Q: What does PET-MAD-S 1.6 (machine-learned potential) give for La4Zr3O12 [R-3] (+0.8% biaxial strain in the (10-10) plane)?
A: The strain energy is 1.209 meV/atom and the mean in-plane stress σ$_{∥}$ (positive = tensile) is 1.749 GPa.

Q: What does MEAM (force field) give for Ni$_{6}$CoMn [#123] (under biaxial strain of +1.6% in the (001) plane, other dimensions fixed)?
A: The strain energy is 6.870 meV/atom and the mean in-plane stress σ$_{∥}$ (positive = tensile) is 5.938 GPa.

Task: estimate the DFT (PBEsol) result for potassium trisulfide [#36] (under biaxial strain of +3% in the (001) plane, other dimensions fixed).
Answer: strain energy 6.487 meV/atom and mean in-plane stress σ$_{∥}$ (positive = tensile) 1.217 GPa

Q: What does MACE-MPA-0 (machine-learned potential) give for TiZrBa$_{2}$O$_{6}$ [#123] (+3% shear, axes [001] and [110])?
A: The strain energy is 3.638 meV/atom and the shearing stress is 2.744 GPa.

Q: What does MACE-MPA-0 (machine-learned potential) give for InScYN$_{3}$ [#107] ((100)-plane biaxial strain: -3%)?
A: The strain energy is 25.57 meV/atom and the mean in-plane stress σ$_{∥}$ (positive = tensile) is -10.87 GPa.

Task: estimate the PET-MAD-S 1.6 (machine-learned potential) result for TlCsF$_{3}$ [#225] ((001)-plane biaxial strain: -1%).
Answer: strain energy 1.181 meV/atom and mean in-plane stress σ$_{∥}$ (positive = tensile) -0.866 GPa

Q: What does MACE-MPA-0 (machine-learned potential) give for cobalt aluminide [#166] (under biaxial strain of +2% in the (0001) plane, other dimensions fixed)?
A: The strain energy is 9.584 meV/atom and the mean in-plane stress σ$_{∥}$ (positive = tensile) is 5.930 GPa.

Task: estimate the DFT (PBEsol) result for NbHf$_{3}$O$_{8}$ [#121] (under uniaxial strain of -0.5% in the [001] direction).
Answer: strain energy 0.236 meV/atom and uniaxial tensile stress (negative in compression) -1.579 GPa

Q: What does DFT (PBEsol) give for B-type scandium oxide [#12] (under uniaxial strain of +4.5% in the [001] direction)?
A: The strain energy is 18.65 meV/atom and the uniaxial tensile stress (negative in compression) is 11.58 GPa.

Q: What does SevenNet-0 (machine-learned potential) give for VLi$_{8}$O$_{6}$ [#148] ((0001)-plane biaxial strain: -2%)?
A: The strain energy is 4.177 meV/atom and the mean in-plane stress σ$_{∥}$ (positive = tensile) is -4.067 GPa.

Task: estimate the AM05 result for ScBiAu$_{2}$O$_{4}$ [#164] (under biaxial strain of +1.5% in the (0001) plane, other dimensions fixed).
Answer: strain energy 4.613 meV/atom and mean in-plane stress σ$_{∥}$ (positive = tensile) 2.915 GPa

Task: estimate the DFT (PBE) result for Hg$_{5}$CdS$_{6}$ [#6] (under biaxial strain of -2.25% in the (001) plane, other dimensions fixed) (remark: doubtful).
Answer: strain energy 10.37 meV/atom

Q: What does PET-OMat-S (machine-learned potential) give for copper gallium sulfide [#156] ((0001)-plane biaxial strain: -3%)?
A: The strain energy is 15.96 meV/atom and the mean in-plane stress σ$_{∥}$ (positive = tensile) is -4.514 GPa.

Q: What does DFT (r2SCAN) give for hexagonal gallium nitride ((11$\bar{2}$0)-plane biaxial strain: +3.6%)?
A: The strain energy is 34.94 meV/atom and the mean in-plane stress σ$_{∥}$ (positive = tensile) is 13.52 GPa.

Task: estimate the DFT (PBEsol) result for monoclinic GeBiSbTe4 [C2/m, No. 12] (-0.8% equibiaxial strain in (001)).
Answer: strain energy 1.014 meV/atom and mean in-plane stress σ$_{∥}$ (positive = tensile) -0.580 GPa

Task: estimate the DFT (PBE) result for alpha-cristobalite silica (under uniaxial strain of -0.5% in the [001] direction).
Answer: strain energy 0.153 meV/atom and uniaxial tensile stress (negative in compression) -0.228 GPa